First-principles data

Within PBEsol, AsSc<sub>4</sub>SeTe<sub>3</sub> (Cm) is found to have a v<sub>L</sub> (polycrystal) of 4.464 km s⁻¹, a polycrystalline shear wave velocity of 2.640 km s⁻¹ and a Debye temperature (elastic) of 299.5 K.

Within PBEsol, ScZnIn (P-62m) is found to have an average DOS within approximately ±0.2 eV of the Fermi level of 0.728 states/eV per atom, an isotropic shear modulus μ (Hill approximation) of 41.26 GPa, a VRH-averaged elastic modulus E of 105.5 GPa, an elastic stiffness coefficient c<sub>11</sub> of 140.6 GPa, an elastic stiffness coefficient c<sub>12</sub> of 38.01 GPa and an elastic stiffness coefficient c<sub>13</sub> of 66.90 GPa.

A neutral Sr interstitial in SrRh2O6 (P-31m) (27-atom cell) was studied in HISS, where its net spin magnetic moment per cell equals 10 μ_B and its maximum site-projected spin moment equals 0.998 μ_B.

Within r2SCAN+SOC, the (110) La<sub>2</sub>PdRu surface (Fm-3m) (10.1 Å thick layer) is found to have a computed VBM–CBM gap of 0.00 eV.

Within PET-OMat-S (machine-learned potential), Ge-site Al (next to 3 Cu and 6 Sc) in CuGeSc (P31m) (substitution level 1/9) is found to have an energy of substitution of 1.19 eV.

O-site N (site 6 of 7) in La<sub>3</sub>O<sub>7</sub>Ta (P-1) (substitution level 1/28) was studied in HSE06, where its computed largest spacing between adjacent energy levels near the Fermi level equals 2.630 eV, its computed gap between the highest occupied and lowest unoccupied levels equals 2.630 eV and its net spin magnetic moment per cell equals 1 μ_B. In experiments on undoped La3O7Ta (orthorhombic weberite, Cmcm), the band gap is 4.6 eV.

BaO<sub>3</sub>Ta (Pm-3m) was studied in MACE-MPA-0 (machine-learned potential), where its compression modulus equals 162 GPa.

Within PBEsol, Si-site Al (3-fold site) in FeSc<sub>2</sub>Si<sub>2</sub> (C2/m) (substitution level 1/12) is found to have an energy of substitution of 1.41 eV.

Pb-site Al in GeI<sub>4</sub>Pb (C2/m) (16.7% Al-doped) was studied in LDA, where its computed largest spacing between adjacent energy levels near the Fermi level equals 1.310 eV and its computed gap between the highest occupied and lowest unoccupied levels equals 0.139 eV.

Co<sub>4</sub>InS<sub>8</sub> (F-43m) was studied in HSE06 (remark: doubtful: it includes the strain energy of another functional's geometry), where its formation energy per atom equals -0.47 eV/atom.

Within HSE06, Cu<sub>2</sub>LaP<sub>2</sub> (I4/mmm) is found to have a computed VBM–CBM gap of 0.00 eV.

A neutral Ga antisite on the Pt site in GaPtRh<sub>6</sub> (C2/m) (32-atom supercell, elemental reference states) was studied in optB88-vdW (remark: doubtful: it includes the strain energy of another functional's geometry), where its ΔE<sub>f</sub> equals -1.15 eV.

Within HSE12, Mg-site Au (site 2 of 2) in Mg<sub>4</sub>NiZn (Fmmm) (substitution level 1/16) is found to have an average DOS within approximately ±0.4 eV of the Fermi level of 0.306 states/eV per atom.

Hf substituting for Ti in TiW6 (R-3m) (1 in 4) was studied in HSE06, where its average DOS within approximately ±0.4 eV of the Fermi level equals 0.362 states/eV per atom.

The neutral Sr vacancy (20-fold site) in Pd<sub>2</sub>SrZn (C2/m) (supercell size: 36 atoms) was studied in r2SCAN+SOC, where its average DOS within approximately ±0.4 eV of the Fermi level equals 0.312 states/eV per atom.

A neutral Mg antisite on the Ce site in CeMg (Pm-3m) (32-atom supercell, Ce-rich conditions) was studied in PET-OMat-S (machine-learned potential), where its ΔE<sub>f</sub> equals -0.05 eV.